DFT results

According to WC+SOC, Si4GeSn3 (space group Cmm2, no. 35) has an electronic DOS in a window of about ±0.2 eV centered on the Fermi energy of 0.044 states/eV per atom.

According to DFT (PBEsol), Li2TaNbO6 (space group Amm2, no. 38) (remark: doubtful) has a conduction-band effective mass of 2.57 m_0.

At the DFT-LDA level, BaIrF6 (space group R-3m, no. 166) (remark: without LO-TO splitting) shows a maximum zone-center phonon frequency (no LO-TO splitting) of 652 cm^-1.

At the MACE-MPA-0 (machine-learned potential) level, MgTiNiCu (space group F-43m, no. 216) shows an arithmetic mean of the Voigt and Reuss shear moduli of 36.75 GPa, a Hill Young's modulus EH of 98.87 GPa, an elastic constant C11 of 132.0 GPa, an elastic constant C12 of 93.62 GPa, an elastic constant C44 of 56.71 GPa and a Poisson's ratio from the Hill-averaged bulk and shear moduli of 0.345.

According to GAM, ZrRu2Ge (space group P4/mmm, no. 123) has a lowest Γ-point phonon frequency excluding acoustic modes (imaginary reported as negative) of 158.0 cm^-1.

According to N12, Ti3V3C2N4 (space group P3m1, no. 156) has an electronic DOS in a window of about ±0.4 eV centered on the Fermi energy of 0.483 states/eV per atom.

At the DFT (PBEsol) level, Cu2Ga2SSe3 (space group C2, no. 5) shows a lowest Γ-point phonon frequency excluding acoustic modes (imaginary reported as negative) of 65.05 cm^-1.

At the DFT (PBEsol) level, YHfInAl (space group P4mm, no. 99) shows a formation energy from the elements of -0.35 eV atom⁻¹.

According to DFT-LDA, Li2AuCoO4 (space group Pm, no. 6) (remark: doubtful: it includes the strain energy of another functional's geometry) has a formation energy from the elements of -1.27 eV atom⁻¹.

At the DFT (PBEsol) level, SrCuIn (space group C2/m) (on the lattice of SrAgIn) shows a calculated bandgap energy of 0.00 eV.

At the optPBE-vdW level, Sc2B (space group P-3m1, no. 164) (lattice fixed to that of Sc2C) (remark: without LO-TO splitting) shows a maximum zone-center phonon frequency (no LO-TO splitting) of 532 cm^-1.

According to DFT (PBEsol), Cu2CdSiSe2Te2 (space group Fmm2, no. 42) has a bulk modulus of 62 GPa.

According to r2SCAN meta-GGA, La3FeBi (space group R3m, no. 160) (biaxial ε∥ = -2%, (0001) plane) has a lowest Γ-point phonon frequency excluding acoustic modes (imaginary reported as negative) of 39.97 cm^-1.

According to HSE06 hybrid DFT, LaCoP (space group I41md) (remark: without LO-TO splitting) has a maximum zone-center phonon frequency (no LO-TO splitting) of 307 cm^-1.

At the r2SCAN+D3(BJ) level, Bi2In2S3O3 (space group P1, no. 1) (remark: doubtful: it includes the strain energy of another functional's geometry) shows a formation energy from the elements of -0.98 eV atom⁻¹.

According to DFT (PBEsol), BePb3STe3 (space group R3m, no. 160) (remark: without LO-TO splitting) has a maximum zone-center phonon frequency (no LO-TO splitting) of 574 cm^-1.